Q: What does r²SCAN on r²SCAN+rVV10 geometries give for a C atom (in C12H30N4W; bonded to N and 3 C; C-N 1.44 Å, C-C 1.53 to 1.54 Å) of reacted W(NtBu)2(NMe2)2 (turned into C12H31N4OW (with OH from the slab, on Hf and O)) on monoclinic HfO2(-111) hydroxylated to 2.3 bridged and 2.3 terminal OH groups/nm² (coverage = 0.57/nm2) (remark: other products may be lower)?
A: The C Bader charge (ground state) is 0.45 e, the final-state Bader charge of C, including the core-hole charge is -0.67 e and the gain in QTAIM electron population of the adsorbate due to the core hole (exaggerates the charge transfer) is 0.19.